First-principles data

Sr₂AuP (#166) was studied in PET-OMAD-S (machine-learned potential), where its bulk elastic modulus equals 34 GPa.
Within PET-OMat-S (machine-learned potential), wolframite-type ScTaO₄ (#13) (uniaxial strain ε = -1% along [010]) is found to have an atomic volume of 11.9 Å³ per atom.